{"formula": "C5H4Cl2Cu3N3", "sg": "P21/m", "xc": "r2SCAN + spin-orbit coupling", "spin-splitting energy ΔE (VB) [meV]": 0.00, "VB spin-splitting coefficient α [eV Å]": 0.00, "CB spin splitting [meV]": 0.00, "linear spin-splitting coefficient of the conduction band [eV Å]": 0.00}
{"formula": "HfMo6O24Tl8", "sg": "No. 12", "xc": "DFT (r2SCAN)", "ρ_calc [g/cc]": 6.53}